Calculated properties

| crystal | symmetry | system | theory | remark | E_exf (HSE06+TS) [meV/Å^2] |
|---|---|---|---|---|---|
| Ga2TeSe | R3m | scheme: MBD-FI, parts: layers | HSE06+TS (on r2SCAN+D3's structures) | - | 19.4 |
| rhombohedral NbSiSe3 | #148 | scheme: MBD-FI, parts: layers | HSE06+TS (on r2SCAN+rVV10's structures) | - | 25.4 |
| rhombohedral Sn3Sb2Te3 | #160 | scheme: MBD-FI, parts: layers | HSE06+TS (on r2SCAN+rVV10's structures) | - | 38.7 |
| tetragonal CdF2·2H2O | #119 | scheme: MBD-FI, parts: layers | HSE06+TS (on r2SCAN+rVV10's structures) | - | 96.1 |
| monoclinic Hf2Te11 | #12 | scheme: MBD-FI, parts: layers | HSE06+TS (on r2SCAN+D4's structures) | - | 16.4 |
| rhombohedral Na2SnO6H6 | #148 | scheme: MBD-FI, parts: layers | HSE06+TS (on r2SCAN+rVV10's structures) | unreliable with an alkali metal | 45.7 |
| 1T-VS2 | #164 | scheme: MBD-FI, parts: layers | HSE06+TS (on r2SCAN+rVV10's structures) | - | 35.9 |
| monoclinic NiHN3O9 | #7 | scheme: MBD-FI, parts: layers | HSE06+TS (on r2SCAN+U+rVV10's structures) | - | 7.0 |
| 2Ha-TaSe2 | - | scheme: MBD-FI, parts: layers | HSE06+TS | - | 33.1 |
| tetragonal FeBa2O3I | #129 | scheme: MBD-FI, parts: layers | HSE06+TS (on r2SCAN+rVV10's structures) | - | 40.3 |
| triclinic ReBiO5 | #2 | scheme: MBD-FI, parts: layers | HSE06+TS (on r2SCAN+rVV10's structures) | - | 19.6 |
| trigonal GaInS3 | #158 | scheme: MBD-FI, parts: layers | HSE06+TS (on r2SCAN+rVV10's structures) | - | 22.4 |
| triclinic Mn3Se4O12 | #2 | scheme: MBD-FI, parts: layers | HSE06+TS (on r2SCAN+U+rVV10's structures) | - | 21.4 |
| tetragonal Ta2Se | #129 | scheme: MBD-FI, parts: layers | HSE06+TS (on r2SCAN+D4's structures) | - | 67.5 |
| monoclinic MnH4P2O6 | #15 | scheme: MBD-FI, parts: layers | HSE06+TS (on r2SCAN+U+rVV10's structures) | - | 14.9 |
| triclinic Co3Si4O12H2 | #2 | scheme: MBD-FI, parts: layers | HSE06+TS (on r2SCAN+U+rVV10's structures) | - | 21.3 |